Relaxed structures from a DFT study of Fe on Ga's site near the interface of amorphous Al2O3 on amorphous InGa3Zn2O8

They can include metastable forms and reference structures, such as a clean host or a free molecule. Learned potentials proposed many of the starting structures, and made any amorphous part.

A periodic cell (Al52FeGa29In10O158Zn20, charge +3, net moment 2 μB), relaxed in r2SCAN:
270
Lattice="11 0 0 0 11 0 0 0 25.3497" pbc="T T T"
Ga 8.384 3.87 0.266
O 7.912 9.361 0.251
O 0.355 9.927 0.325
In 2.588 3.895 0.414
Zn 7.612 0.323 0.613
Zn 3.678 0.668 0.704
O 5.686 7.162 0.741
Ga 9.654 9.099 0.916
Ga 5.595 5.211 0.967
O 8.995 5.452 1.077
Ga 3.474 7.321 1.052
O 5.865 3.182 1.212
O 3.736 5.452 1.193
In 0.02 6.197 1.197
O 1.565 7.736 1.241
O 9.082 2.764 1.579
O 3.05 2.291 1.678
Zn 0.018 2.902 1.711
O 0.476 1.017 1.834
O 3.335 10.124 1.779
Zn 1.491 9.704 1.962
O 6.336 0.341 2.083
O 9.083 10.556 2.119
O 0.804 4.534 2.327
O 9.903 7.775 2.298
Ga 6.035 2.045 2.614
Zn 8.351 6.354 2.706
O 6.018 5.453 2.835
O 3.996 7.817 2.809
O 7.309 7.939 3.147
Ga 10.356 0.381 3.177
Zn 8.747 3.483 3.282
Ga 5.668 7.227 3.342
In 7.358 9.98 3.317
Ga 2.763 1.946 3.434
Ga 3.879 9.893 3.496
O 0.423 9.828 3.672
Zn 4.726 4.474 3.831
O 4.618 2.458 3.855
Ga 10.726 8.081 3.923
O 7.25 2.377 3.973
O 1.025 6.786 3.976
Ga 1.278 4.88 4.066
O 2.806 0.316 4.206
O 8.768 5.126 4.189
O 9.936 1.815 4.31
O 5.515 9.926 4.336
Zn 2.877 7.182 4.379
O 1.725 2.988 4.504
O 3.149 5.223 4.72
O 8.596 10.617 4.921
O 3.169 8.92 5.113
O 5.264 7.251 5.21
Ga 8.209 1.419 5.279
Zn 1.679 10.15 5.26
O 9.9 7.934 5.521
Ga 5.397 2.329 5.574
O 5.806 4.168 5.642
Zn 10.649 2.941 5.756
O 0.486 4.721 5.8
Ga 4.992 9.012 5.893
In 7.738 4.882 5.98
O 6.569 1.101 6.235
Zn 4.724 5.8 6.31
O 8.687 2.842 6.506
In 2.393 3.808 6.457
Zn 10.638 6.339 6.47
In 8.837 9.334 6.562
O 3.904 2.321 6.702
O 0.67 10.077 6.864
O 6.798 8.957 6.99
O 4.576 10.269 7.225
O 0.894 2.465 7.314
O 8.955 5.848 7.256
O 1.072 7.134 7.533
Zn 1.393 0.621 7.625
O 3.528 5.078 7.72
O 6.072 5.925 7.718
Ga 6.381 10.748 7.687
O 8.358 0.108 7.961
Ga 0.572 8.732 8.151
Ga 4.229 1.745 8.403
In 7.877 2.279 8.444
Zn 2.62 6.617 8.504
O 9.7 8.924 8.515
In 6.108 7.75 8.735
O 3.985 7.991 8.666
O 5.969 1.296 8.79
O 2.943 0.479 8.858
Ga 5.244 4.701 8.895
Ga 0.186 2.644 9.046
Zn 8.765 5.186 8.998
Ga 3.991 9.79 9.088
O -0.001 0.775 9.243
O 7.018 4.043 9.305
O 9.551 3.328 9.413
O 5.896 9.828 9.503
Ga 9.405 10.769 9.547
O 4.254 3.199 9.551
O 1.468 3.706 9.847
O 1.091 9.143 9.862
O 10.131 6.269 10.029
O 7.633 7.078 9.961
Ga 9.276 7.861 10.043
Zn 1.565 0.049 10.393
O 8.237 1.066 10.401
O 5.176 5.868 10.43
O 2.138 6.528 10.509
Zn 6.373 0.389 10.621
Ga 2.966 3.158 10.845
O 3.303 9.78 10.942
In 0.459 5.139 11.029
Zn 7.009 5.478 10.981
O 9.347 9.447 11.025
Ga 2.092 8.343 11.273
O 2.591 1.519 11.507
Ga 3.696 6.072 11.465
In 8.93 2.625 11.585
O 0.145 0.34 11.92
O 10.78 3.315 12.025
O 8.176 4.56 12.103
O 6.741 8.93 12.055
O 5.476 0.966 12.188
O 3.331 4.401 12.158
Zn 3.868 10.977 12.395
Ga 10.455 9.775 12.495
O 3.378 7.529 12.551
O 6.623 7.731 12.579
O 0.682 8.336 12.66
Ga 1.401 1.224 12.906
O 0.463 5.5 13.081
O 8.254 1.629 13.433
O 2.358 10.829 13.641
Ga 6.34 1.613 13.696
O 6.252 3.537 13.655
Al 10.989 3.909 13.727
Zn 4.476 4.274 13.75
Al 7.792 4.434 13.83
Al 0.616 7.006 13.885
Fe 6.443 9.028 13.907
O 1.126 2.554 14.041
O 9.79 10.194 14.199
Al 3.532 7.441 14.313
O 9.384 3.939 14.52
O 4.657 6.112 14.488
O 6.372 10.672 14.455
Ga 9.244 0.931 14.838
O 7.501 5.881 14.81
O 2.041 6.631 14.895
O 10.251 7.356 14.904
O 3.525 9.025 15.087
O 3.366 3.776 15.348
O 5.524 1.762 15.437
O 6.178 8.061 15.36
Al 2.316 10.39 15.379
Al 10.133 9.057 15.546
O 0.65 4.226 15.706
Al 1.252 2.403 15.834
Al 2.233 5.084 15.785
Al 5.832 6.265 15.81
Al 8.772 6.692 15.809
O 2.344 1.052 16.024
O 10.45 1.899 15.966
O 0.732 9.652 16.011
Al 6.308 0.375 16.238
O 8.132 0.424 16.211
Al 4.728 3.108 16.318
O 8.646 8.466 16.287
Al 9.837 3.698 16.354
O 5.788 4.538 16.574
Al 4.223 9.042 16.756
O 8.164 3.077 16.897
O 9.164 5.33 16.879
O 5.739 9.878 16.947
Al 7.002 8.561 16.952
O 4.302 7.324 17.07
O 7.042 6.631 17.209
Al 7.42 4.647 17.319
O 2.951 10.124 17.297
O 2.521 5.264 17.496
Al 8.184 1.5 17.642
O 1.554 2.627 17.718
O 4.229 2.275 17.761
Al 1.188 9.594 17.806
Al 2.761 1.093 17.877
O 6.528 1.09 17.994
O 10.393 3.531 18.215
Al 2.989 6.846 18.157
O 1.6 7.922 18.191
O 1.102 0.263 18.54
Al 1.282 4.333 18.458
O 10.483 9.174 18.452
O 9.498 0.924 18.637
Al 0.049 1.857 18.583
O 0.281 5.762 18.69
O 7.164 8.631 18.69
Al 9.615 5.104 19.015
O 7.664 4.851 19.07
Al 7.453 6.88 19.051
Al 10.928 7.486 19.074
Al 5.232 1.651 19.168
O 9.184 6.89 19.202
Al 9.594 10.319 19.477
O 3.521 0.866 19.568
O 4.751 9.235 19.632
O 3.571 6.695 19.792
Al 6.465 9.8 19.849
O 2.052 4.209 20.108
O 6.102 6.448 20.131
O 6.13 2.893 20.186
O 0.653 1.92 20.252
O 8.12 10.288 20.372
Al 1.145 0.167 20.49
O 5.834 0.439 20.464
Al 6.283 4.679 20.551
Al 4.942 7.743 20.637
O 2.212 9.721 20.588
Al 3.882 10.447 20.622
O 9.954 4.705 20.718
O 0.343 7.485 20.795
Al 3.072 5.453 20.901
O 10.59 10.418 20.884
Al 1.488 2.993 21.302
O 4.534 4.603 21.414
O 6.429 8.749 21.413
Al 6.747 1.702 21.526
Al 0.207 5.798 21.617
Al 1.858 8.157 21.606
O 8.424 2.365 21.944
O 3.721 8.165 21.918
O 7.344 4.895 22.038
O 1.957 6.222 22.011
Al 7.812 9.663 22.012
Al 9 4.199 22.122
O 1.206 0.467 22.285
O 2.89 2.443 22.268
O 0.59 3.958 22.425
O 4.074 10.913 22.433
Al 4.318 3.393 22.679
Al 10.811 10.258 22.664
O 7.137 0.146 22.8
O 9.277 9.086 22.804
O 5.789 2.451 22.852
O 9.933 5.955 22.875
Al 2.681 0.825 23.067
O 1.001 8.893 23.094
O 5.16 6.403 23.405
Al 6.725 5.765 23.456
Al 4.328 7.89 23.525
Al 5.499 10.8 23.521
Al 8.83 1.73 23.561
Al 9.404 7.463 23.572
O 10.148 0.571 23.939
O 9.403 3.575 23.93
O 7.715 7.136 24.014
Al 0.168 3.974 24.091
O 5.54 9.119 24.103
O 4.191 3.511 24.438
O 2.246 0.548 24.719
O 3.028 8.019 24.694
Al 5.821 2.585 24.761
O 6.764 4.582 24.829
Al 1.212 8.431 24.829
O 5.211 0.862 24.892
O 7.637 1.952 24.868
O 1.042 5.187 24.992
O 10.425 7.727 24.999
O 0.675 2.626 25.129
Al 6.709 8.183 25.076
Al 0.559 0.778 25.292

A periodic cell (Al52FeGa29In10O158Zn20, charge +3, net moment 2 μB), relaxed in r2SCAN:
270
Lattice="11 0 0 0 11 0 0 0 25.3497" pbc="T T T"
Ga 8.399 3.844 0.229
O 7.911 9.348 0.248
O 0.371 9.899 0.31
In 2.605 3.878 0.429
Zn 7.624 0.33 0.632
Zn 3.693 0.623 0.717
O 5.686 7.141 0.711
Ga 9.662 9.078 0.892
Ga 5.609 5.199 0.995
O 9.012 5.421 1.038
Ga 3.518 7.311 1.065
O 5.876 3.172 1.218
O 3.752 5.435 1.195
In 0.037 6.178 1.185
O 1.589 7.707 1.228
O 9.12 2.706 1.503
O 3.076 2.257 1.686
Zn 0.048 2.865 1.667
O 0.503 0.983 1.805
O 3.364 10.046 1.761
Zn 1.51 9.649 1.954
O 6.338 0.329 2.107
O 9.08 10.525 2.106
O 0.822 4.494 2.279
O 9.894 7.756 2.273
Ga 6.016 2.04 2.63
Zn 8.342 6.328 2.643
O 6.019 5.433 2.873
O 4.023 7.761 2.855
Ga 10.382 0.334 3.131
Zn 8.801 3.396 3.211
O 7.309 7.872 3.203
In 7.349 9.921 3.298
Ga 2.766 1.912 3.443
Ga 5.67 7.179 3.491
Ga 3.891 9.804 3.49
O 0.426 9.79 3.653
O 4.614 2.452 3.886
Zn 4.704 4.476 3.868
O 1.004 6.766 3.926
Ga 10.701 8.048 3.917
O 7.266 2.387 3.951
Ga 1.224 4.859 4.028
O 8.851 5.066 4.069
O 2.839 0.261 4.175
O 9.915 1.739 4.257
O 5.52 9.792 4.35
Zn 2.857 7.111 4.429
O 1.658 2.913 4.488
O 3.073 5.157 4.632
O 8.543 10.553 4.93
O 3.154 8.861 5.126
Ga 8.181 1.358 5.23
Zn 1.689 10.128 5.238
O 5.237 7.147 5.351
O 9.863 7.897 5.508
Ga 5.366 2.328 5.616
Zn 10.716 2.828 5.672
O 5.846 4.159 5.678
O 0.392 4.689 5.734
In 7.847 4.747 5.827
Ga 4.946 8.954 5.943
O 6.542 1.073 6.213
O 8.703 2.773 6.434
In 2.343 3.836 6.409
Zn 4.83 5.688 6.546
Zn 10.565 6.289 6.496
In 8.752 9.259 6.559
O 3.873 2.342 6.718
O 0.706 10.1 6.848
O 6.732 8.916 7.059
O 8.822 5.829 7.221
O 4.53 10.249 7.242
O 0.903 2.448 7.281
O 1.003 7.129 7.499
Zn 1.441 0.626 7.622
O 3.355 5.114 7.629
Ga 6.325 10.748 7.71
O 8.307 0.09 7.976
O 6.036 5.785 8.069
Ga 0.531 8.74 8.097
Ga 4.212 1.835 8.435
In 7.901 2.247 8.353
Zn 2.569 6.623 8.465
O 9.674 8.916 8.455
O 3.941 8 8.719
O 5.949 1.345 8.765
In 6.033 7.758 8.817
O 2.951 0.54 8.898
Ga 0.179 2.658 9.001
Zn 8.564 5.296 9.024
Ga 3.945 9.817 9.12
O 10.981 0.797 9.22
O 9.564 3.402 9.223
Ga 5.501 4.628 9.394
O 4.255 3.255 9.643
O 7.176 3.865 9.635
O 5.842 9.873 9.555
Ga 9.376 10.855 9.567
O 1.03 9.142 9.819
O 1.438 3.7 9.859
O 10.044 6.301 9.988
O 7.6 7.191 10.027
Ga 9.272 7.934 10.015
Zn 1.501 0.044 10.389
O 8.211 1.172 10.385
O 2.067 6.544 10.473
Zn 6.391 0.425 10.635
O 5.199 5.893 10.733
Ga 2.897 3.161 10.883
O 3.222 9.781 10.949
In 0.391 5.173 10.961
O 9.262 9.532 10.963
In 8.607 3.035 11.282
Ga 1.971 8.363 11.265
O 2.542 1.521 11.538
Ga 3.574 6.1 11.494
Zn 6.934 6.312 11.646
O 0.148 0.229 11.911
O 10.527 3.391 11.899
O 5.444 1.025 12.196
O 3.222 4.419 12.184
O 8.051 4.876 12.216
Zn 3.851 10.982 12.358
Ga 10.286 9.742 12.515
O 3.158 7.515 12.587
O 5.982 7.846 12.562
O 0.547 8.312 12.636
Ga 1.343 1.149 12.917
O 0.46 5.463 13.046
O 8.193 1.754 13.425
O 8.418 8.229 13.381
Ga 6.337 1.749 13.62
Al 10.866 3.877 13.575
O 2.379 10.824 13.646
O 6.197 3.611 13.722
Zn 4.415 4.343 13.707
Fe 6.88 8.618 13.694
O 6.63 10.199 13.765
Al 7.779 4.448 13.895
Al 0.629 6.971 13.856
O 0.964 2.526 13.989
Al 3.512 7.448 14.306
O 9.883 10.31 14.265
O 9.386 3.976 14.547
O 4.644 6.13 14.514
Ga 9.203 0.998 14.786
O 7.502 5.824 14.944
O 2.043 6.603 14.9
O 10.364 7.322 14.999
O 3.538 9.026 15.082
O 6.317 8.023 15.226
O 5.512 1.62 15.334
O 3.358 3.745 15.309
Al 2.321 10.395 15.367
Al 10.187 9.061 15.53
Al 1.192 2.398 15.806
O 0.665 4.197 15.788
Al 2.228 5.061 15.779
Al 5.818 6.248 15.837
Al 8.852 6.688 15.803
O 2.301 1.062 15.997
O 10.393 1.902 15.997
O 0.78 9.64 16.027
O 8.035 0.46 16.131
Al 4.732 3.074 16.233
O 8.705 8.463 16.292
Al 6.276 0.485 16.43
Al 9.859 3.722 16.366
O 5.767 4.506 16.586
Al 4.229 9.06 16.732
O 5.778 9.867 16.744
O 8.155 3.094 16.882
O 9.175 5.345 16.924
Al 7.058 8.568 16.9
O 4.367 7.344 17.04
O 7.001 6.665 17.233
Al 7.417 4.667 17.308
O 3 10.166 17.293
O 2.573 5.26 17.485
Al 8.264 1.512 17.601
O 4.31 2.161 17.661
O 1.58 2.616 17.729
Al 1.221 9.593 17.812
Al 2.767 1.086 17.854
O 6.607 1.095 18.072
Al 3.041 6.843 18.132
O 10.395 3.516 18.225
O 1.66 7.926 18.181
Al 1.299 4.338 18.427
O 1.132 0.258 18.545
O 10.522 9.165 18.453
O 9.537 0.89 18.604
Al 0.078 1.855 18.589
O 0.292 5.766 18.649
O 7.178 8.694 18.643
Al 9.619 5.116 18.995
Al 7.462 6.922 19.041
O 7.662 4.863 19.061
Al 10.954 7.48 19.059
Al 5.24 1.667 19.192
O 9.193 6.91 19.198
Al 9.618 10.3 19.475
O 3.542 0.902 19.563
O 4.778 9.258 19.61
O 3.61 6.698 19.771
Al 6.493 9.818 19.857
O 2.068 4.217 20.084
O 6.13 6.476 20.133
O 6.135 2.906 20.182
O 0.664 1.912 20.261
O 8.147 10.296 20.378
Al 1.16 0.163 20.497
O 5.845 0.448 20.472
Al 6.307 4.698 20.539
Al 4.961 7.76 20.63
O 2.241 9.729 20.574
Al 3.906 10.468 20.616
O 9.97 4.713 20.697
O 0.372 7.479 20.775
Al 3.095 5.458 20.88
O 10.612 10.403 20.883
Al 1.51 3.002 21.284
O 4.549 4.601 21.397
O 6.449 8.763 21.399
Al 6.761 1.714 21.527
Al 0.229 5.795 21.606
Al 1.881 8.157 21.594
O 8.438 2.36 21.928
O 3.74 8.175 21.905
O 7.363 4.89 22.031
O 1.983 6.223 21.994
Al 7.834 9.665 22.017
Al 9.024 4.201 22.108
O 1.226 0.451 22.291
O 2.902 2.442 22.256
O 0.608 3.965 22.404
O 4.096 10.92 22.426
Al 4.329 3.398 22.674
Al 10.83 10.241 22.664
O 7.158 0.147 22.802
O 5.796 2.451 22.848
O 9.294 9.072 22.8
O 9.944 5.947 22.855
Al 2.701 0.825 23.067
O 1.021 8.875 23.083
O 5.178 6.397 23.36
Al 8.837 1.71 23.545
Al 6.735 5.751 23.453
Al 4.341 7.878 23.515
Al 5.516 10.798 23.523
Al 9.415 7.446 23.564
O 10.159 0.551 23.927
O 9.428 3.556 23.906
O 7.726 7.123 24.008
Al 0.196 3.95 24.074
O 5.555 9.111 24.086
O 4.195 3.498 24.433
O 2.275 0.515 24.715
O 3.051 7.997 24.69
O 7.64 1.942 24.85
Al 5.824 2.582 24.762
O 6.766 4.566 24.823
Al 1.238 8.403 24.818
O 5.224 0.853 24.898
O 1.06 5.165 24.978
O 10.442 7.705 24.983
O 0.713 2.594 25.094
Al 6.715 8.17 25.064
Al 0.584 0.747 25.272

A periodic cell (Al52FeGa29In10O158Zn20, charge +1, net moment 4 μB), relaxed in r2SCAN:
270
Lattice="11 0 0 0 11 0 0 0 25.3497" pbc="T T T"
Ga 8.419 3.809 0.194
O 7.917 9.34 0.248
O 0.371 9.89 0.308
In 2.604 3.862 0.411
Zn 7.654 0.334 0.667
Zn 3.692 0.599 0.705
O 5.705 7.134 0.721
Ga 9.666 9.062 0.883
Ga 5.613 5.191 0.998
O 9.017 5.388 1.033
Ga 3.516 7.303 1.066
O 5.86 3.156 1.221
O 3.753 5.427 1.162
In 0.037 6.16 1.171
O 1.587 7.695 1.216
O 9.12 2.674 1.491
O 3.076 2.239 1.672
Zn 0.047 2.846 1.653
O 3.372 10.014 1.744
O 0.498 0.965 1.796
Zn 1.512 9.645 1.95
O 6.333 0.314 2.11
O 9.079 10.515 2.103
O 0.823 4.472 2.263
O 9.891 7.738 2.254
Ga 6.008 2.027 2.635
Zn 8.341 6.302 2.636
O 6.004 5.419 2.877
O 4.015 7.734 2.857
Ga 10.382 0.32 3.135
Zn 8.804 3.363 3.201
O 7.308 7.845 3.204
In 7.344 9.896 3.296
Ga 2.77 1.905 3.433
Ga 5.663 7.165 3.509
Ga 3.892 9.763 3.481
O 0.425 9.772 3.641
O 4.612 2.436 3.894
O 7.273 2.361 3.941
Zn 4.713 4.464 3.904
O 1.013 6.746 3.885
Ga 10.705 8.023 3.902
Ga 1.214 4.838 4.016
O 2.85 0.242 4.137
O 8.829 5.033 4.056
O 9.911 1.719 4.263
O 5.519 9.729 4.342
O 1.652 2.89 4.477
Zn 2.848 7.086 4.469
O 3.058 5.133 4.619
O 8.541 10.528 4.918
O 3.148 8.85 5.116
Ga 8.163 1.329 5.24
Zn 1.704 10.143 5.23
O 5.208 7.113 5.359
O 9.814 7.84 5.449
Ga 5.345 2.299 5.64
Zn 10.69 2.811 5.695
O 5.842 4.132 5.684
O 0.364 4.673 5.706
In 7.849 4.713 5.83
Ga 4.937 8.93 5.97
O 6.516 1.019 6.178
O 8.681 2.737 6.442
In 2.319 3.834 6.407
Zn 10.551 6.281 6.518
In 8.707 9.205 6.527
Zn 4.838 5.663 6.595
O 3.855 2.343 6.732
O 0.705 10.132 6.81
O 6.695 8.889 7.066
O 8.823 5.768 7.232
O 4.506 10.251 7.229
O 0.888 2.462 7.287
O 1.082 7.133 7.361
O 3.32 5.111 7.617
Zn 1.427 0.631 7.651
Ga 6.307 10.729 7.725
O 8.303 0.07 7.99
Ga 0.549 8.717 8.008
O 6.019 5.749 8.113
O 9.701 8.738 8.279
In 7.898 2.26 8.399
Ga 4.196 1.86 8.465
Zn 2.547 6.611 8.494
O 5.939 1.354 8.737
O 3.933 8 8.679
O 2.944 0.555 8.902
In 6.003 7.724 8.897
Ga 0.179 2.691 9.022
Zn 8.54 5.301 9.073
Ga 3.903 9.813 9.121
O 10.978 0.828 9.21
O 9.553 3.404 9.237
Ga 5.517 4.632 9.498
O 5.813 9.873 9.541
Ga 9.362 10.943 9.594
O 4.24 3.261 9.688
O 7.173 3.847 9.695
O 1.079 9.12 9.713
O 1.439 3.72 9.876
O 10.105 6.303 9.911
Ga 9.291 7.923 9.906
O 7.637 7.131 9.992
Zn 1.441 0.003 10.405
O 8.177 1.205 10.401
O 2.077 6.538 10.479
Zn 6.357 0.424 10.631
O 5.218 5.965 10.757
O 9.28 9.535 10.772
Ga 2.867 3.145 10.936
O 3.183 9.787 10.944
In 0.374 5.19 10.993
Ga 1.923 8.367 11.265
In 8.576 3.04 11.387
O 2.436 1.503 11.545
Ga 3.585 6.109 11.529
Zn 6.988 6.491 11.784
O 0.037 0.13 11.881
O 10.522 3.423 11.925
O 5.419 0.992 12.177
O 3.262 4.413 12.204
O 8.07 4.952 12.227
Zn 3.796 0.009 12.374
Ga 10.044 9.671 12.547
O 3.149 7.54 12.582
O 6.09 7.944 12.643
O 0.499 8.308 12.581
Ga 1.201 1.061 12.914
O 0.492 5.479 13.066
O 8.521 8.705 13.189
O 8.272 1.782 13.396
O 6.258 3.529 13.65
Al 10.891 3.899 13.619
O 2.32 10.805 13.64
Ga 6.387 1.567 13.668
Zn 4.499 4.289 13.723
Al 0.637 7.016 13.843
Fe 6.881 8.94 13.78
Al 7.772 4.459 13.893
O 0.935 2.485 13.975
Al 3.557 7.478 14.292
O 10.07 10.459 14.333
O 6.56 10.656 14.373
O 4.633 6.111 14.507
O 9.387 3.997 14.56
Ga 9.278 1.072 14.813
O 7.517 5.866 14.925
O 2.057 6.663 14.895
O 10.347 7.377 14.961
O 3.567 9.065 15.059
O 3.362 3.753 15.318
O 6.233 8.069 15.336
O 5.532 1.73 15.403
Al 2.317 10.391 15.369
Al 10.179 9.123 15.518
O 0.694 4.237 15.714
Al 2.265 5.107 15.749
Al 1.244 2.436 15.786
Al 5.84 6.321 15.802
Al 8.861 6.733 15.785
O 2.315 1.065 15.995
Al 6.384 0.358 16.147
O 10.456 1.977 16.058
O 0.805 9.6 16.052
O 8.178 0.511 16.189
Al 4.755 3.105 16.27
O 8.695 8.499 16.287
Al 9.878 3.761 16.373
O 5.782 4.555 16.571
Al 4.279 9.082 16.699
O 8.186 3.154 16.922
O 9.215 5.4 16.924
Al 7.03 8.564 16.917
O 5.792 9.907 16.918
O 4.328 7.372 17.064
Al 7.425 4.725 17.3
O 7.024 6.652 17.264
O 3.007 10.157 17.291
O 2.545 5.297 17.474
Al 8.206 1.555 17.622
O 4.249 2.279 17.719
O 1.588 2.641 17.713
Al 2.782 1.109 17.836
Al 1.237 9.6 17.811
O 6.564 1.103 17.983
Al 3.026 6.872 18.139
O 10.44 3.578 18.232
O 1.645 7.946 18.252
Al 1.308 4.354 18.427
O 1.132 0.272 18.536
Al 0.077 1.88 18.538
O 10.52 9.194 18.469
O 9.515 0.96 18.637
O 0.324 5.791 18.741
O 7.2 8.676 18.676
Al 9.639 5.136 19.008
Al 5.256 1.668 19.112
O 7.676 4.886 19.075
Al 7.482 6.925 19.051
Al 10.956 7.515 19.093
O 9.211 6.92 19.238
O 3.56 0.888 19.548
Al 9.619 10.351 19.457
O 4.788 9.268 19.639
O 3.627 6.703 19.775
Al 6.502 9.839 19.833
O 6.129 2.937 20.141
O 2.102 4.209 20.079
O 0.67 1.927 20.234
O 6.152 6.497 20.166
O 8.155 10.312 20.375
Al 1.16 0.182 20.473
O 5.88 0.48 20.462
Al 6.326 4.719 20.52
Al 4.969 7.772 20.632
O 2.241 9.741 20.591
Al 3.904 10.476 20.604
O 9.962 4.699 20.714
O 0.353 7.511 20.82
Al 3.108 5.458 20.872
O 10.61 10.43 20.878
Al 1.525 2.997 21.265
Al 6.744 1.78 21.445
O 4.565 4.612 21.411
O 6.449 8.803 21.425
Al 0.228 5.794 21.594
Al 1.887 8.159 21.594
O 8.421 2.343 21.901
O 3.744 8.168 21.914
O 7.364 4.871 22.037
O 1.985 6.222 21.977
Al 7.865 9.663 21.998
Al 9.02 4.163 22.113
O 2.918 2.429 22.241
O 1.231 0.463 22.281
O 0.634 3.955 22.397
O 4.122 10.918 22.42
Al 10.846 10.236 22.645
Al 4.338 3.386 22.657
O 5.804 2.427 22.83
O 9.315 9.052 22.782
O 7.26 0.147 22.867
O 9.967 5.936 22.867
Al 2.713 0.814 23.054
O 1.043 8.889 23.091
O 5.194 6.408 23.39
Al 8.712 1.546 23.481
Al 6.743 5.738 23.455
Al 4.353 7.887 23.519
Al 5.553 10.802 23.51
Al 9.428 7.434 23.551
O 10.137 0.516 23.91
O 9.417 3.544 23.885
O 7.741 7.109 24.009
Al 0.181 3.928 24.053
O 5.566 9.119 24.094
O 4.199 3.483 24.417
O 2.272 0.502 24.702
O 3.061 7.998 24.694
Al 5.82 2.576 24.764
O 6.764 4.547 24.824
Al 1.245 8.4 24.816
O 5.22 0.848 24.885
O 7.63 1.932 24.856
O 1.054 5.138 24.968
O 10.45 7.697 24.974
O 0.705 2.575 25.081
Al 6.723 8.159 25.058
Al 0.574 0.734 25.252
